At the MACE-MPA-0 (machine-learned potential) level, OSZn<sub>2</sub> (P3m1, No. 156) (remark: doubtful: the cell and its end members may not have kept one structure) shows an enthalpy of mixing ΔH<sub>mix</sub> from the P63mc end members ZnO and ZnS of 137.3 meV per atom.